Calculated properties

- (010)-oriented ordered NiGe₀.₅Si₀.₅ surface (P2₁/m), film 8.4 angstroms in thickness: PBEsol DOS within ~0.2 eV of EF 0.412 states/eV per atom
- Cs2Rb2Cl3Br (Pmm2), neutral Li interstitial, under +0.8% of biaxial strain in the (100) plane ({110} on the underlying tetragonal axes), 32-atom cell, from the pure elements: r²SCAN (remark: doubtful: it includes the strain energy of another functional's geometry) energy of formation 2.20 eV
- Ta (Im-3m), (001) surface, 6.6 Å film: PBE DOS within ~0.2 eV of EF 1.253 states/eV per atom
- ferroelectric LiTaO3 (R3c), Nb substituting for Ta, 1 in 8: PBEsol ΔE_sub 0.58 eV
- InSb, slab cut parallel to the (110) plane, thickness of about 9 Å, with substitution of the outermost Sb by As: SCAN ionization energy 4.87 eV
- Ag2CO3 (P21/m): HSE06@PBE calculated minimum direct band gap 2.598 eV
- (0001)-oriented Ti₃Al surface (P6₃/mmc), film 11.5 angstroms in thickness: r²SCAN (remark: doubtful: it includes the strain energy of another functional's geometry) surface energy σ 2.20 J/m2
- (0001)-oriented hexagonal TaSi₂ surface, film 10.9 angstroms in thickness: PBEsol surface energy σ 2.62 J/m2
- (100)-oriented ordered Ga₀.₄Al₀.₆As surface (Imm2), film 4.1 angstroms in thickness: LDA ionization energy 5.69 eV
- Pd₃Pt₃Ga₂ (Fmmm): vdW-DF-C09 (remark: doubtful) DOS within ~0.4 eV of EF 0.726 states/eV per atom
- NiFe (R-3m), (10-10) surface, 4.4 Å film: MACE-MPA-0 (machine-learned potential) surface energy σ 2.14 J/m2
- (010)-oriented monoclinic ZrO₂ surface, film 5.2 angstroms in thickness: LDA ionization energy 4.04 eV